WC predicts that F6 K1 Rb2 V1 (Fm-3m) (-3.6% uniaxial strain along [111], other dimensions held) has an electronic density of states near the Fermi level (within about 0.2 eV) of 0.750 states/eV per atom, a spin polarisation near the Fermi level of 100 % and a largest local magnetic moment (spin contribution) of 1.484 μ_B. r²SCAN gives KScSn2O6 (P4/mmm) (remark: doubtful: it includes the strain energy of another functional's geometry) a ΔEf of -2.08 eV per atom. GGA-PBE gives Mo1 N3 Ta1 W1 (P-6) an electronic density of states near the Fermi level (within about 0.2 eV) of 0.581 states/eV per atom. GGA-PBE predicts that Ge1 O4 Si1 (F-43m) (on the lattice of ZrSiO4) has a mean nearest-neighbour distance of 1.747 angstrom and an average nearest-neighbor distance at the 4-coordinate Ge site of 1.868 angstrom. r²SCAN gives LiBeBi (P4/nmm) a cell volume per atom of 19.4 Å³/atom. GGA-PBE gives Ge3Si (P-3m1) (+1.6% uniaxial strain along [0001]) a cell volume per atom of 23.2 Å³/atom. r²SCAN gives Au2 Ti1 (I4/mmm) (remark: without LO-TO splitting) a maximum zone-center phonon frequency (no LO-TO splitting) of 222 cm^-1. GLLB-SC predicts that Br3 Cs1 Tl1 (Fm-3m) has an electron effective mass of 0.24 m_e.